Within r2SCAN+rVV10, Tl$_{3}$Cd$_{2}$PaSe$_{6}$ in C2/m is found to have an E$_{f}$ of -0.88 eV per atom.
BaLa2MnN4 in Cmcm was studied in DFT (r2SCAN), where its absolute value of eQV_zz/h at the lanthanum nucleus equals 23.6 MHz, its highest ν$_{NQR}$(La) equals 5.02 MHz, its V$_{zz}$(Mn) equals 4.12 ×10²¹ V/m², its asymmetry parameter of the electric field gradient at Mn equals 0.20, its absolute value of eQV_zz/h at the manganese nucleus equals 32.9 MHz and its highest ν$_{NQR}$(Mn) equals 9.79 MHz.
Within DFT (r2SCAN), Cs$_{8}$Ga$_{11}$Cl in R$\bar{3}$c is found to have a calculated direct gap E$_{g}$^dir of 1.17 eV.
La2BeSb4 in P-4m2 was studied in r2SCAN+rVV10, where its DOS at E$_{F}$ with SOC equals 0.34 per eV per atom.
CuC$_{5}$O$_{2}$N$_{2}$H$_{3}$Br in Pmc2$_{1}$ was studied in r2SCAN+rVV10, where its Fermi-level DOS projected onto Cu 3d orbitals (per eV per Cu atom) equals 0.94, its Fermi-level DOS projected onto C 2p orbitals (per eV per C atom) equals 0.006, its Fermi-level DOS projected onto O 2p orbitals (per eV per O atom) equals 0.072, its Fermi-level DOS projected onto N 2p orbitals (per eV per N atom) equals 0.065, its Fermi-level DOS projected onto H 1s orbitals (per eV per H atom) equals 0.002 and its Fermi-level DOS projected onto Br 4p orbitals (per eV per Br atom) equals 0.28.
HfTaMo in I4mm was studied in DFT (r2SCAN), where its average interband contribution to Im(ε) in the 800–2500 nm range equals 38.
Within DFT (r2SCAN), Nb$_{4}$Rh in R$\bar{3}$m is found to have a CIE L* of 86, a redness (a*) of -1, a color parameter b* of 5 and a C* value in CIELAB color space of 5.
HfPd$_{2}$Au in P4/mmm was studied in DFT (r2SCAN), where its avg. Bader vol. (Hf) equals 12.7 Å^3, its avg. Bader vol. (Pd) equals 17.9 Å^3 and its avg. Bader vol. (Au) equals 19.2 Å^3.
EuGd(PO$_{4}$)$_{2}$ in I$\bar{4}$m2 was studied in DFT (r2SCAN), where its net magnetization equals 1.08 μB/atom.
Within DFT (r2SCAN), SrLaGa4 in P6/mmm is found to have an ε$_{2}$ at 0.5 eV excluding the intraband (Drude) term of 23, an ε$_{2}$ at 0.75 eV excluding the intraband (Drude) term of 18, an ε$_{2}$ at 1 eV excluding the intraband (Drude) term of 20, an ε$_{2}$ at 1.25 eV excluding the intraband (Drude) term of 25, an ε$_{2}$ at 1.5 eV excluding the intraband (Drude) term of 21 and an ε$_{2}$ at 2 eV excluding the intraband (Drude) term of 15.
Within DFT (r2SCAN), LaNiPd in P$\bar{6}$m2 is found to have a g(E$_{F}$) of 0.96 per eV per atom.
Bi2ZnMnO6 in P4mm was studied in r2SCAN+U shifted to the HSE06 gap, where its n$_{∞}$ equals 2.48, its ε$_{inf}$ equals 6.16, its refractive index at 589 nm equals 2.68, its zero-frequency electronic birefringence Δn(0) equals 0.208, its birefringence (λ = 589 nm) equals 0.297 and its E$_{onset}$ (direct absorption, α = 1/μm) equals 2.41 eV.